DFT results

Li₃CmI₆ in C2 by r²SCAN+rVV10 → average QTAIM charge of Li 0.91 e, mean net atomic charge of curium from Bader analysis 1.79 e, average QTAIM charge of I -0.75 e
TaW₂MnB₄ in Pmm2 by r2SCAN → elastic stiffness constant C44 219 GPa, elastic stiffness constant C55 203 GPa, elastic stiffness constant C66 257 GPa